Calculated properties

According to r2SCAN + T-matrix, a Si dopant on a Se site in ZnSe (uncharged, 2 unpaired e⁻) (remark: not checked against measurements; leaves out scattering by the defect's spin or reorientation; rough, as its electronic state depends on the k-points) has a lowest resonant phonon-scattering frequency (sharp or broad, from the scattering phase shifts) of 1.0 THz.

According to HSE06 (partly with r2SCAN force constants) + T-matrix, Cl in an interstitial position in cubic diamond (C) (in the q = +1 charge state) (remark: not checked against measurements; from a small supercell, whose images affect the defect strongly) has a lowest resonant phonon-scattering frequency (sharp or broad, from the scattering phase shifts) of 6.6 THz.

According to r2SCAN + T-matrix, Mg in an interstitial position in zinc-blende SiC (in the q = +2 charge state) (remark: not checked against measurements; the defect's scattering is probably a little low; a charged defect's resonance can depend on the cell's size) has a lowest resonant phonon-scattering frequency (sharp or broad, from the scattering phase shifts) of 12 THz.

At the HSE06 (partly with r2SCAN force constants) + T-matrix level, an As dopant on a N site in GaN (charge state +1, 1 unpaired electron) (remark: not checked against measurements; the defect's scattering is probably a little low; a charged defect's resonance can depend on the cell's size; leaves out scattering by the defect's spin or reorientation; rough, as its electronic state depends on the k-points) shows a lowest resonant phonon-scattering frequency (sharp or broad, from the scattering phase shifts) of 3.0 THz.

According to PBEsol (partly with r2SCAN force constants) + T-matrix, a Zn dopant on a Ga site in monoclinic Ga<sub>2</sub>O<sub>3</sub> (tetrahedrally coordinated Ga site, charge state -1) (remark: not checked against measurements; the defect's scattering is probably a little low; a charged defect's resonance can depend on the cell's size) has a lowest resonant phonon-scattering frequency (sharp or broad, from the scattering phase shifts) of 5.4 THz.

According to PBEsol (partly with r2SCAN force constants) + T-matrix, Ni in an interstitial position in MgO (electrically neutral) (remark: not checked against measurements; rough, as an atom is too loosely held to be harmonic) has a lowest resonant phonon-scattering frequency (sharp or broad, from the scattering phase shifts) of 1.3 THz.

According to HSE06 (partly with r2SCAN force constants) + T-matrix, a Cr dopant on a B site in zinc-blende BP (in the q = -1 charge state) (remark: not checked against measurements; from a small supercell, whose images affect the defect strongly) has a lowest resonant phonon-scattering frequency (sharp or broad, from the scattering phase shifts) of 5.4 THz.

According to PBEsol (partly with r2SCAN force constants) + T-matrix, H in an interstitial position in c-BN (charge state q = 0, spin S = 1/2) (remark: not checked against measurements; leaves out scattering by the defect's spin or reorientation; from a small supercell, whose images affect the defect strongly) has a lowest resonant phonon-scattering frequency (sharp or broad, from the scattering phase shifts) of 13 THz.

At the PBEsol (partly with r2SCAN force constants) + T-matrix level, a Fe dopant on a Zr site in m-ZrO<sub>2</sub> (q = -1, 5 unpaired spins) (remark: not checked against measurements; the defect's scattering is probably a little low; a charged defect's resonance can depend on the cell's size; leaves out scattering by the defect's spin or reorientation; the host's anharmonic force constants fit less well than usual) shows a lowest resonant phonon-scattering frequency (sharp or broad, from the scattering phase shifts) of 6.6 THz.

According to r2SCAN + T-matrix, F in an interstitial position in GaAs (in the q = -1 charge state) (remark: not checked against measurements; the defect's scattering is probably a little low; a charged defect's resonance can depend on the cell's size) has a lowest resonant phonon-scattering frequency (sharp or broad, from the scattering phase shifts) of 1.1 THz.

According to HSE06 (partly with r2SCAN force constants) + T-matrix, Fe in an interstitial position in rutile SnO<sub>2</sub> (q = +2, 4 unpaired spins) (remark: not checked against measurements; the defect's scattering is probably a little low; a charged defect's resonance can depend on the cell's size; leaves out scattering by the defect's spin or reorientation) has a lowest resonant phonon-scattering frequency (sharp or broad, from the scattering phase shifts) of 2.9 THz.

At the PBEsol (partly with r2SCAN force constants) + T-matrix level, Fe on In's site in ZnInGaO4 [R3m] (ordered model, charge +2, 3 unpaired electrons) (remark: not checked against measurements; the defect's scattering is probably a little low; a charged defect's resonance can depend on the cell's size; leaves out scattering by the defect's spin or reorientation; the change in the bonds probably reaches beyond the atoms calculated; the real, disordered material conducts heat much less well) shows a lowest resonant phonon-scattering frequency (sharp or broad, from the scattering phase shifts) of 2.3 THz.

According to r2SCAN + T-matrix, Cl on As's site in cubic BAs [F-43m] (charge +2) (remark: not checked against measurements; rough, as an atom is too loosely held to be harmonic) has a lowest resonant phonon-scattering frequency (sharp or broad, from the scattering phase shifts) of 1.0 THz.

According to r2SCAN + T-matrix, C in an interstitial position in AlN (in the q = +2 charge state) (remark: not checked against measurements; the defect's scattering is probably a little low; a charged defect's resonance can depend on the cell's size) has a lowest resonant phonon-scattering frequency (sharp or broad, from the scattering phase shifts) of 3.8 THz.